DFT results

Within rev-vdW-DF2, CH4* → CH3* + H* on Ru(10-11) is found to have a length of the breaking C-H bond in the transition state of 1.54 Å, an absolute value of the transition-state imaginary frequency, frozen slab of 912 1/cm, a net Bader charge of the adsorbate at the transition state of -0.14 e and a ZPE difference between transition state and initial state of -0.12 eV.